{"formula": "Al₄Co₅Si", "sg": "P4/mmm", "xc": "DFT-PBEsol", "volume [Å³/atom]": 11}
{"formula": "Co₃NbNiTa", "sg": "R3m", "xc": "SevenNet-l3i5 (machine-learned potential)", "remark": "without LO-TO splitting", "highest zone-center phonon [cm-1]": 364}
{"formula": "Mo₃N₆NbTi₂", "sg": "R3", "xc": "PET-OMat-S (machine-learned potential)", "bulk modulus [GPa]": 306}
{"formula": "Hf₃S₅Se", "sg": "Cm", "xc": "rVV10", "bulk modulus [GPa]": 38}